Simulation summary

rev-vdW-DF2 gives the band of the O-H stretch of hydrogen-bonded OH bonded to two Hf (the 3rd highest in wavenumber of 3 such; one mode per cell) at the reacting site after the step O-H* + TiCl4 → O-TiCl3* + HCl on hydroxylated m-HfO2(-111) with 2.3 terminal and 2.3 bridging OH groups per nm² (1.3 nm² cell) (remark: such values missed their lab check in r2SCAN+rVV10; the product may have lower forms) a harmonic frequency ω of 2895 1/cm. PBEsol predicts that the band of the bend of OH bonded to Si (2 modes per cell) at the reacting site after the step O-MoCl4* + SiH4 → O-MoHCl3* + SiH3Cl (earlier: MoCl5 binds at O-H and loses Cl as HCl) on α-cristobalite SiO2(101) surface with 4.9 single silanol groups per nm² (1.6 nm² cell) (remark: such values missed their lab check in r2SCAN+rVV10; the product may have lower forms) has a harmonic vibrational frequency (intensity-weighted average) of 860 1/cm. r2SCAN+rVV10 predicts that the band of the antisymmetric C-H stretch of CH2 bonded to C and Ru (2 modes per cell) at the reacting site after the step Ru(dmbd)(CO)3 → Ru(dmbd)(CO)2* + CO (dmbd = 2,3-dimethylbutadiene) on β-Si3N4(0001) surface terminated with 6.0 NH2 and 6.0 NH per nm² (1.5 nm² cell) (remark: such values missed their lab check in r2SCAN+rVV10; the product may have lower forms) has a harmonic vibrational frequency (intensity-weighted average) of 3181 1/cm, an anharmonic wavenumber ν̃_anh (Morse approximation) of 3054 1/cm and a harmonic vibrational frequency upon H-to-D isotopic substitution of 2366 1/cm. r2SCAN+rVV10 predicts that the band of the antisymmetric N-C stretch of CH3 bonded to N (mixed with the rock of CH3 bonded to N; the lower in wavenumber of 2 such; one mode per cell) at the reacting site after the step Hf(NMe2)4 → Hf(NMe2)3* + NMe2* on bare ruthenium (0001) substrate (1.0 nm² cell) (remark: such values missed their lab check in r2SCAN+rVV10; the product may have lower forms) has a harmonic frequency ω of 1038 1/cm and a harmonic vibrational frequency upon H-to-D isotopic substitution of 813 1/cm.